MnTiSe4 (C2/m); r2SCAN+rVV10; elastic constant (C44): 27.9 GPa; elastic constant (C55): 15.0 GPa; elastic constant (C66): 22.0 GPa; elastic constant (C15): -7.9 GPa; elastic constant (C25): -3.9 GPa; elastic constant (C35): -19.0 GPa
KLiThS3 (Cmcm); r2SCAN+rVV10; elastic constant (C11): 101 GPa; elastic constant (C12): 17.0 GPa; elastic constant (C13): 18.2 GPa; elastic constant (C22): 32.6 GPa; elastic constant (C23): 17.7 GPa; elastic constant (C33): 108 GPa
orthorhombic CaPtAuAl5 (Imm2); DFT-r2SCAN; elastic constant (C11): 154 GPa; elastic constant (C12): 64.0 GPa; elastic constant (C13): 46.6 GPa; elastic constant (C22): 174 GPa; elastic constant (C23): 71.2 GPa; elastic constant (C33): 173 GPa
monoclinic Y4Te3Se4 (C2/m); r2SCAN+rVV10; elastic constant (C44): 26.5 GPa; elastic constant (C55): 31.9 GPa; elastic constant (C66): 24.9 GPa; elastic constant (C15): -4.0 GPa; elastic constant (C25): -0.1 GPa; elastic constant (C35): -1.4 GPa